Calculated properties

| Crystal | System | Method | Remark | Vapour-phase mole fraction at the temperature where the vapour pressure reaches 1 Torr |
|---|---|---|---|---|
| gaseous CuC8H17N2 in the saturated vapor over solid Cu2(iPr-amd)2 | molecular crystal, space group C2/c, 4 formula units per primitive cell | r²SCAN-D4//rev-vdW-DF2 | the same calculation in rev-vdW-DF2 missed its lab check on differences between like compounds; melting and decomposition are ignored; this method overstates metal-organics' vapor pressures, on average over tenfold; a very soft mode may overstate the entropy and pressure | 1.2e-20 |
| gaseous Bi2Br6 in the saturated vapor over solid BiBr3 | layered structure, space group C2/m, 2 formula units per primitive cell | PBE0-D4//rev-vdW-DF2 | the same calculation in rev-vdW-DF2 missed its lab check on differences between like compounds; melting and decomposition are ignored | 2.1e-05 |